Compound & Symmetry & Theory & Color coordinate L* & CIELAB red-green coordinate a* & Yellowness (b*) & C*$_{ab}$ \\
\hline
La3Sb2As & Immm & r²SCAN+rVV10 & 66 & 0.00 & -2 & 2 \\